We ran PBEsol ΔSCF on r²SCAN+rVV10 geometries on a C atom (bonded to H and 2 C; C-C 1.37 to 1.44 Å) of intact adsorbed MgCp2 on dehydrated a-SiO2 (strained, exposed Si sites, 1.4 free OH nm⁻²) (coverage 0.69 per nm²) (remark: its lab check passed, but had no case like this; one small patch, and a learned potential made the glass; the surface is metastable, as it has a lower form; partly dissociated, with a bond stretched by over 18%; at best metastable, as a reacted form is lower) and found that its C 1s binding energy (referenced to the vacuum level of the adsorbate-free surface, calibrated to one measured line) is 291.29 eV.
When the transition state of the gas-phase abstraction Sc(Me-amd)Cp2 + CH3 → Sc(CH3NC(CH3)NCH2)Cp2 + CH4 (doublet path; Me-amd: N,N'-dimethylacetamidinate) is calculated with ωB97X-D3(BJ), the imag. freq. (abs. value) is 1452 cm-1, the sum of Hirshfeld charges on the atoms of the first reactant is 0.04 e and the fragment spin population of reactant 1 is 0.43.